First-principles data

| compound | symmetry | functional | result |
|---|---|---|---|
| InZrAg₂ | Fm3̄m | DFT-r2SCAN | electrons per atom (filled shells, Ag 4d) 9.7; band centre from the Fermi level (filled shells, Ag 4d) -5.80 eV; electrons per atom (filled shells, Zr 4d) 3.2; band centre from the Fermi level (filled shells, Zr 4d) -2.46 eV; electrons per atom (filled shells, In 5s) 1.2; band centre from the Fermi level (filled shells, In 5s) -6.79 eV |
| Y3Pt2Al3 | Pnma | DFT-r2SCAN | electrons per atom (filled shells, Y 4d) 2.0; band centre from the Fermi level (filled shells, Y 4d) -2.09 eV; electrons per atom (filled shells, Pt 5d) 9.0; band centre from the Fermi level (filled shells, Pt 5d) -3.89 eV; electrons per atom (filled shells, Al 3p) 2.3; band centre from the Fermi level (filled shells, Al 3p) -2.48 eV |
| Bi₅Rh₆La₃ | Pmmn | DFT-r2SCAN | electrons per atom (filled shells, Bi 6s) 1.6; band centre from the Fermi level (filled shells, Bi 6s) -11.57 eV; electrons per atom (filled shells, Bi 6p) 3.2; band centre from the Fermi level (filled shells, Bi 6p) -3.49 eV |
| Cu₃K₂CsP₂ | R3̄m | r2SCAN+rVV10 | electrons per atom (filled shells, P 3p) 4.5; band centre from the valence band top (filled shells, P 3p) -2.11 eV |